DFT results

tungstenite (tungsten disulfide) (P63/mmc), point defect Sn_S by DD-RSH-CAM (remark: a charge may not be stable) → highest stable charge 1 e
alpha-tin monoxide (P4/nmm), point defect N_O by DD-RSH-CAM (remark: this method missed its lab check) → highest stable charge 0.00 e, lowest stable charge -1 e
4H-silicon carbide, point defect Ti_C, Wyckoff 2b site, 4-fold coordinated by Si, mean neighbour distance 1.88 Å by DD-RSH-CAM (remark: this method missed its lab check) → highest stable charge 3 e, lowest stable charge -1 e
InAl7N8 (Cm), As on Al's site, an ordered alloy, on the 2a site with 4 N neighbours at a mean 1.91 Å by hybrid DFT (HSE06) → highest stable charge 2 e, lowest stable charge -2 e
zinc oxide (ZnO), point defect Sr_Zn by DD-RSH-CAM (remark: a charge may not be stable; a further charge may be stable) → highest stable charge 2 e, lowest stable charge 0.00 e
B-Ta2O5 (C2/c), Hf on Ta's site by r²SCAN with HSE06 band edges (remark: this method missed its lab check) → highest stable charge 1 e, lowest stable charge -1 e
alpha-quartz silica, point defect Cr_i by DD-RSH-CAM (remark: a lower state may be missing; the carriers may be the host's own; a charge may not be stable; this method missed its lab check) → highest stable charge 4 e
HZO (HfZrO4) (P21), point defect La_Hf, ordered phase of the alloy by hybrid DFT (HSE06) (remark: not checked against measurements) → highest stable charge 1 e, lowest stable charge -1 e
tetragonal BaTiO3 (P4mm), W on Ti's site by r²SCAN with HSE06 band edges (remark: the perfect host is probably unstable at 0 K; a further charge may be stable) → highest stable charge 2 e, lowest stable charge 0.00 e
zinc-blende GaAs (F-43m), Si on As's site by r²SCAN with HSE06 band edges (remark: this method missed its lab check) → highest stable charge 0.00 e, lowest stable charge -1 e
magnesium oxide (MgO), point defect In_Mg by r²SCAN with HSE06 band edges (remark: a further charge may be stable; this method missed its lab check) → highest stable charge 1 e, lowest stable charge 0.00 e
Al7BN8 (Cm), Sn on B's site, an ordered alloy by hybrid DFT (HSE06) (remark: this method missed its lab check) → highest stable charge 1 e, lowest stable charge -1 e
α-gallium oxide (R-3c), point defect P_i by DD-RSH-CAM (remark: a lower state may be missing; a further charge may be stable; this method missed its lab check) → highest stable charge 5 e, lowest stable charge -1 e
WO3 (P21/c), interstitial K by hybrid DFT (HSE06) (remark: a lower state may be missing; this method missed its lab check) → highest stable charge 1 e, lowest stable charge 0.00 e
zinc-blende GaSb (F-43m), Sn on Ga's site by DD-RSH-CAM (remark: this method missed its lab check) → highest stable charge 1 e, lowest stable charge 0.00 e
In3AlAs4 (P-43m), point defect Mg_i, ordered phase of the alloy by r²SCAN+rVV10 with HSE06 band edges (remark: a further charge may be stable; a lower state may be missing) → highest stable charge 2 e, lowest stable charge 0.00 e
PZT 50/50 (Pb2ZrTiO6) (R3m), point defect W_Ti by r²SCAN with HSE06 band edges (remark: a further charge may be stable) → highest stable charge 2 e, lowest stable charge 0.00 e
2H-molybdenum diselenide, point defect O_i by r²SCAN+rVV10 with HSE06 band edges (remark: a lower state may be missing; a charge may not be stable) → highest stable charge 0.00 e, lowest stable charge -1 e
wurtzite CdSe (P63mc), Fe on Cd's site by hybrid DFT (HSE06) (remark: this method missed its lab check) → highest stable charge 1 e, lowest stable charge 0.00 e
indium gallium zinc oxide (ZnInGaO4) (R3m), point defect Ag_In by DD-RSH-CAM → highest stable charge 2 e, lowest stable charge -2 e
C (Fd-3m), Rh on C's site by DD-RSH-CAM → highest stable charge 1 e, lowest stable charge -1 e
YAG (YAG) (Ia-3d), point defect C_Y by DD-RSH-CAM (remark: this method missed its lab check) → highest stable charge 1 e
tetragonal lead titanate (P4mm), point defect C_i by r²SCAN with HSE06 band edges (remark: a lower state may be missing) → highest stable charge 4 e, lowest stable charge -2 e
fluorite calcium fluoride, point defect Mg_i by hybrid DFT (HSE06) (remark: a lower state may be missing; the carriers may be the host's own; a further charge may be stable; this method missed its lab check) → highest stable charge 2 e